monoclinic Cs3ErF6 (C2/m); r²SCAN; n-type DOS effective mass 0.49 m_e; CB effective density of states at 300 K 8.6e+18 cm⁻³; energy separation to the next conduction band 1.38 eV; effective mass (holes) 7.6 m_e; density of states effective mass of holes 7.9 m_e; effective DOS Nv (T = 300 K) 5.6e+20 cm⁻³
tetragonal Mg30NiTiO32 (P4/mmm); r2SCAN+U; n-type DOS effective mass 11 m_e; CB effective density of states at 300 K 8.9e+20 cm⁻³; energy offset of the next same-spin conduction band 0.00 eV; opposite-spin CB edge relative to the overall CB minimum 0.44 eV; effective mass (holes) 2.4 m_e; density of states effective mass of holes 4.4 m_e
orthorhombic RbP5 (Pmc21); r2SCAN+rVV10; n-type DOS effective mass 1.1 m_e; CB effective density of states at 300 K 3e+19 cm⁻³; energy separation to the next conduction band 0.54 eV; effective mass (holes) 3.1 m_e; density of states effective mass of holes 7.3 m_e; effective DOS Nv (T = 300 K) 4.9e+20 cm⁻³
RbBiH2F8 (P-1); r2SCAN+rVV10; n-type DOS effective mass 1.7 m_e; CB effective density of states at 300 K 5.7e+19 cm⁻³; energy separation to the next conduction band 4.93 eV; effective mass (holes) 5.4 m_e; density of states effective mass of holes 12 m_e; effective DOS Nv (T = 300 K) 1.1e+21 cm⁻³
rhombohedral Sr2AuN (R-3m); r²SCAN; n-type DOS effective mass 0.69 m_e; CB effective density of states at 300 K 1.4e+19 cm⁻³; energy separation to the next conduction band 1.41 eV; effective mass (holes) 10 m_e; density of states effective mass of holes 24 m_e; effective DOS Nv (T = 300 K) 3e+21 cm⁻³
C13H14N2 (P-1); r2SCAN+rVV10; n-type DOS effective mass 4.1 m_e; CB effective density of states at 300 K 2.1e+20 cm⁻³; energy separation to the next conduction band 0.06 eV; effective mass (holes) 6.1 m_e; density of states effective mass of holes 5.0 m_e; effective DOS Nv (T = 300 K) 2.8e+20 cm⁻³
monoclinic Na3LaSc2Se6 (C2/m); r2SCAN+rVV10; n-type DOS effective mass 1.3 m_e; CB effective density of states at 300 K 3.9e+19 cm⁻³; energy separation to the next conduction band 0.22 eV; effective mass (holes) 0.81 m_e; density of states effective mass of holes 1.4 m_e; effective DOS Nv (T = 300 K) 4e+19 cm⁻³
monoclinic C6H12N4O6 (P21/c); r2SCAN+rVV10; n-type DOS effective mass 7.3 m_e; CB effective density of states at 300 K 4.9e+20 cm⁻³; energy separation to the next conduction band 0.00 eV; effective mass (holes) 14 m_e; density of states effective mass of holes 14 m_e; effective DOS Nv (T = 300 K) 1.3e+21 cm⁻³
orthorhombic Sr2LaGaSe5 (Cmc21); r2SCAN+rVV10; n-type DOS effective mass 0.30 m_e; CB effective density of states at 300 K 4.2e+18 cm⁻³; energy separation to the next conduction band 0.50 eV; effective mass (holes) 1.0 m_e; density of states effective mass of holes 1.5 m_e; effective DOS Nv (T = 300 K) 4.5e+19 cm⁻³
monoclinic BaCuScTe3 (P21/m); r2SCAN+rVV10; n-type DOS effective mass 1.1 m_e; CB effective density of states at 300 K 3e+19 cm⁻³; energy separation to the next conduction band 0.35 eV; effective mass (holes) 0.55 m_e; density of states effective mass of holes 0.80 m_e; effective DOS Nv (T = 300 K) 1.8e+19 cm⁻³
monoclinic Tl2YBiS4 (P2/m); r2SCAN+rVV10; n-type DOS effective mass 0.30 m_e; CB effective density of states at 300 K 4.1e+18 cm⁻³; energy separation to the next conduction band 0.40 eV; effective mass (holes) 0.47 m_e; density of states effective mass of holes 0.48 m_e; effective DOS Nv (T = 300 K) 8.4e+18 cm⁻³
cubic Cs2PaUSe6 (Fm-3m); r2SCAN+rVV10; n-type DOS effective mass 2.9 m_e; CB effective density of states at 300 K 1.2e+20 cm⁻³; energy offset of the next same-spin conduction band 0.02 eV; effective mass (holes) 0.50 m_e; density of states effective mass of holes 2.4 m_e; effective DOS Nv (T = 300 K) 9.6e+19 cm⁻³
Na2PSe2S (C2/m); r2SCAN+rVV10; n-type DOS effective mass 0.70 m_e; CB effective density of states at 300 K 1.5e+19 cm⁻³; energy separation to the next conduction band 0.73 eV; effective mass (holes) 1.4 m_e; density of states effective mass of holes 2.0 m_e; effective DOS Nv (T = 300 K) 6.9e+19 cm⁻³
monoclinic KNaFeCl4 (P21); r2SCAN+U+rVV10; n-type DOS effective mass 12 m_e; CB effective density of states at 300 K 1.1e+21 cm⁻³; energy offset of the next same-spin conduction band 0.23 eV; density of states effective mass of holes 26 m_e; effective DOS Nv (T = 300 K) 3.3e+21 cm⁻³; splitting between the top valence band and the next same-spin band 0.83 eV
rhombohedral GaRhO3 (R-3); r²SCAN; n-type DOS effective mass 3.2 m_e; CB effective density of states at 300 K 1.4e+20 cm⁻³; energy separation to the next conduction band 0.63 eV; effective mass (holes) 6.1 m_e; density of states effective mass of holes 18 m_e; effective DOS Nv (T = 300 K) 1.9e+21 cm⁻³
monoclinic CuHgPaTe3 (P21/m); r2SCAN+rVV10; n-type DOS effective mass 14 m_e; CB effective density of states at 300 K 1.4e+21 cm⁻³; energy separation to the next conduction band 0.00 eV; effective mass (holes) 1.9 m_e; density of states effective mass of holes 5.9 m_e; effective DOS Nv (T = 300 K) 3.6e+20 cm⁻³